Simulation summary

4H-SiC(1-100) with an overlayer of SiO2, interstitial H (charge -1; 5.5 Å into the 4H-SiC from the interface; nearest its centre are H at 0.0 Å, Si at 1.7 Å and Si at 1.8 Å) in a stack by PBEsol on HSE06 geometries (remark: atoms' shifts narrowly missed their lab check; one small model of the interface) => initial-state contribution to the defect-induced Si 2p binding-energy shift ΔE_B, averaged over 4 atoms at a distance of 3.6 Å from the defect center -0.42 eV